## Be2AlCN in P6_3/mmc
r2SCAN results
modulus of rigidity (G): 168 GPa
Young's modulus E: 397 GPa

## MoBO3 in R-3c
r2SCAN+U results
modulus of rigidity (G): 81 GPa
Young's modulus E: 214 GPa

## nickel trialuminide in Cmcm
r2SCAN results
modulus of rigidity (G): 53 GPa
Young's modulus E: 138 GPa
experimental value: NiAl3 (Pnma): Young's modulus = 143 GPa

## NaZnAs in P4/nmm
r2SCAN+rVV10 results
modulus of rigidity (G): 27 GPa
Young's modulus E: 67 GPa

## Tc3Si in C2/m
PBEsol results
modulus of rigidity (G): 145 GPa
Young's modulus E: 376 GPa

## CrTa16Mo7O48 in P-1
r2SCAN+U results
modulus of rigidity (G): 90 GPa
Young's modulus E: 231 GPa

## YPd in Cmcm
r2SCAN results
modulus of rigidity (G): 28 GPa
Young's modulus E: 77 GPa

## LiBaAgGeS4 in P-421m
r2SCAN+rVV10 results
modulus of rigidity (G): 22 GPa
Young's modulus E: 58 GPa